r²SCAN gives Hf migration by the vacancy mechanism in Ta2AlC (P63/mmc) (starting from Hf on Al's site and a vacancy of Al, whose lowest pair has Hf moved to Ta's site) a m_Hf, lowest-energy state of 0 μ_B, a ΔV_rel (ground state) of 6.2 Å3, a closest Hf-C contact in the lowest-energy structure of 2.23 Å and a closest Hf-Al contact in the lowest-energy structure of 2.81 Å.